{"formula": "LiCd₂InS₄", "sg": "I-42m, tetragonal", "case": "(110) facet", "xc": "r2SCAN meta-GGA", "surface energy [J/m2]": 0.5}